The vacancy–Mo complex (V_In–Mo_In) in cubic indium sesquioxide (S = 1/2 center of charge +1 and roughly C1 symmetry, on one In site coordinated by 6 O at 2.18 Å on average and another by 6 O at 2.19 Å on average) was studied in DFT-HSE06 (remark: this charge is never the stable one), where its net unpaired spin on all indium atoms combined equals -0.02 electrons, its net unpaired spin on all molybdenum atoms combined equals 0.00 electrons and its net unpaired spin on all oxygen atoms combined equals 1.02 electrons.
Within r²SCAN on HSE06 geometries, a Pt-for-In substitution (Pt_In) in zincblende indium(III) phosphide [F-43m] (net charge +1, S = 1 spin state, roughly Cs-symmetric) (remark: the ground state is unsure) is found to have a net unpaired spin on all indium atoms combined of 0.26 electrons, a net unpaired spin on all phosphorus atoms combined of 1.18 electrons and a net unpaired spin on all platinum atoms combined of 0.56 electrons.
Within DD-PBE0 on HSE06 geometries, In on Zr's site in monoclinic ZrO2 [P21/c] (charge 0, spin 1/2, about C1 symmetry) (remark: a lower, rearranged state exists) is found to have a net unpaired spin on all indium atoms combined of 0.00 electrons, a net unpaired spin on all oxygen atoms combined of 1.03 electrons and a net unpaired spin on all zirconium atoms combined of -0.03 electrons.